Computed values

Formula & Case & Method & Remark & Result \\
\hline
amorphous SiO2 with 4.1 OH per nm² & reaction O-H* + Hf(NEtMe)4 → O-Hf(NEtMe)3* + HNEtMe (Hf(NEtMe)4 = tetrakis(ethylmethylamido)hafnium) at a full inhibitor layer of (dimethylamino)trimethylsilane (bound by SiMe3(NMe2) + H* → SiC3H9* + C2H7N; 2.8 per nm²), 1.45 nm² cell, gas at 10 Pa & transition-state theory on HSE06-D3(BJ)//r²SCAN+rVV10 & not checked against measurements; an unconfirmed saddle; one patch of a glass that a learned potential made; the separated products may be too high; the slab has a lower form; with estimated vibrations & log10 of the net rate per site in s⁻¹, ignoring competing reactions (150 °C) -23.8; log10 of the net rate per site in s⁻¹, ignoring competing reactions (250 °C) -20.8; log10 of the net rate per site in s⁻¹, ignoring competing reactions (350 °C) -18.7 \\
a-Si$_3$N$_4$ with 4.3 NH$_2$/nm² and 4.3 NH/nm² & reaction Mo(CO)6 → Mo(CO)5* + CO at a full inhibitor layer of pivalic acid (bound by tBuCOOH + NH2* → C5H9O2* + NH3; 3.4 per nm²), supercell area 1.16 nm², p$_{gas}$ = 10 Pa & transition-state theory on r²SCAN+rVV10 & not checked against measurements; from a constrained structure, not a true saddle; its edge-sharing tetrahedra may be unusually reactive; one patch of a glass that a learned potential made; the final products' energy is unknown; the slab has a lower form; with estimated vibrations & log10 of the net rate per site in s⁻¹, ignoring competing reactions (150 °C) -66.6; log10 of the net rate per site in s⁻¹, ignoring competing reactions (250 °C) -53.9; log10 of the net rate per site in s⁻¹, ignoring competing reactions (350 °C) -45.3 \\
amorphous HfO2 with 6.7 OH per nm² & reaction PhPO3H2 → C6H6O3P* + H* (by O-H scission; PhPO3H2 = phenylphosphonic acid), 1.19 nm² cell, gas at 10 Pa & transition-state theory on ωB97M-V//r²SCAN+rVV10 & r2SCAN+rVV10 missed its lab check on sticking probabilities; no saddle was found; one patch of a glass that a learned potential made; the product can fall back, so it assumes a further step that takes 1 s & log10 of the net rate per site in s⁻¹, ignoring competing reactions (150 °C) 4.3; log10 of the net rate per site in s⁻¹, ignoring competing reactions (250 °C) 4.3; log10 of the net rate per site in s⁻¹, ignoring competing reactions (350 °C) 3.3; log10 of the net rate per site in s⁻¹, ignoring competing reactions (450 °C) 0.6 \\
pristine TiN(100) & reaction MoOF4 → MoOF3* + F* at a full inhibitor layer of acetylacetone (enol) (bound by Hacac → C5H7O2* + ½ H2; 3.4 per nm²), supercell area 1.78 nm², p$_{gas}$ = 10 Pa & transition-state theory on rev-vdW-DF2//r²SCAN+rVV10 & not checked against measurements; each molecule is taken to wait as the bound ion; its electronic state is in doubt; the adsorbed precursor is ionized, so this holds only at about one per cell; the product can fall back, so it assumes a further step that takes 1 s; with estimated vibrations & log10 of the net rate per site in s⁻¹, ignoring competing reactions (250 °C) -6.3; log10 of the net rate per site in s⁻¹, ignoring competing reactions (400 °C) -7.0; log10 of the net rate per site in s⁻¹, ignoring competing reactions (550 °C) -8.3 \\
amorphous Al$_2$O$_3$ with 7.2 OH/nm² & reaction [C6H6N]* + Mo(PhEt)2 → [C6H6N]Mo(PhEt)* + PhEt (Mo(PhEt)2 = bis(ethylbenzene)molybdenum) at a full inhibitor layer of aniline (bound by aniline + OH* → C6H6N* + H2O; 4.5 per nm²), supercell area 1.11 nm², p$_{gas}$ = 10 Pa & transition-state theory on rev-vdW-DF2//r²SCAN+rVV10 & not checked against measurements; crowded by its periodic images; from a constrained structure, not a true saddle; one patch of a glass that a learned potential made; the slab has a lower form; with estimated vibrations & log10 of the net rate per site in s⁻¹, ignoring competing reactions (150 °C) -46.5; log10 of the net rate per site in s⁻¹, ignoring competing reactions (250 °C) -38.1; log10 of the net rate per site in s⁻¹, ignoring competing reactions (350 °C) -32.3 \\
clean W(110) & reaction SiH2I2 → SiH2I* + I* at a full inhibitor layer of (dimethylamino)trimethylsilane (bound by SiMe3(NMe2) → SiC5H14N* + ½ H2; 2.0 per nm²), less one molecule per cell,, supercell area 1.48 nm², p$_{gas}$ = 10 Pa & transition-state theory on rev-vdW-DF2//r²SCAN+rVV10 & not checked against measurements; an upper limit; other bonds change too; with estimated vibrations & log10 of the net rate per site in s⁻¹, ignoring competing reactions (250 °C) 4.1; log10 of the net rate per site in s⁻¹, ignoring competing reactions (400 °C) 4.1; log10 of the net rate per site in s⁻¹, ignoring competing reactions (550 °C) 4.0 \\
clean Mo(110) & reaction [C6H5N]H* + Mo(NtBu)2(NMe2)2 → [C6H5N]Mo(NtBu)2(NMe2)* + HNMe2 (Mo(NtBu)2(NMe2)2 = bis(tert-butylimido)bis(dimethylamido)molybdenum) at a full inhibitor layer of aniline (bound by aniline → C6H6N* + ½ H2; 2.6 per nm²), supercell area 1.54 nm², p$_{gas}$ = 10 Pa & transition-state theory on r²SCAN+rVV10 & not checked against measurements; from a constrained structure, not a true saddle; with estimated vibrations & log10 of the net rate per site in s⁻¹, ignoring competing reactions (150 °C) -13.3; log10 of the net rate per site in s⁻¹, ignoring competing reactions (250 °C) -12.0; log10 of the net rate per site in s⁻¹, ignoring competing reactions (350 °C) -11.0 \\
clean Cu(111) & reaction [C5H7O2]* + HfCpCl3 → Cl* + [C5H7O2]Hf(C5H5)Cl2* (HfCpCl3 = trichloro(cyclopentadienyl)hafnium) at a full inhibitor layer of acetylacetone (enol) (bound by Hacac → C5H7O2* + ½ H2; 2.7 per nm²), supercell area 1.48 nm², p$_{gas}$ = 10 Pa & transition-state theory on r²SCAN+rVV10 & not checked against measurements; a product has no bond to the surface, and might desorb; from a constrained structure, not a true saddle; the top may be a constrained point on the way into the layer; with estimated vibrations & log10 of the net rate per site in s⁻¹, ignoring competing reactions (150 °C) -2.2; log10 of the net rate per site in s⁻¹, ignoring competing reactions (250 °C) -2.1; log10 of the net rate per site in s⁻¹, ignoring competing reactions (350 °C) -2.1 \\